DFT results

Formula, Symmetry, Functional, Remark, ZrSeHI–TiSeHI mixing energy (R3m endmembers as reference) [meV per atom]
Zr₂TiSe₃H₃I₃, Cm, r²SCAN+rVV10, doubtful: it includes the strain energy of another functional's geometry, 10.29